[LDA] FeB-type titanium monosilicide (Pnma), tantalum-for-titanium substitution, 25% Ta-doped (remark: doubtful: the average over energy may be far from the value at the Fermi level itself, and can even change the other way): density of states within about 0.4 eV of the Fermi level = 0.462 states/eV per atom